Calculated properties

[RPBE//rev-vdW-DF2] the reaction HCOOH* → COOH* + H* on Ru(0001) precovered with 1.3 (Cp) per nm², 1.59 nm² cell (remark: any barrier to entering the layer is left out): apparent activation energy relative to the gas-phase reactant = 0.49 eV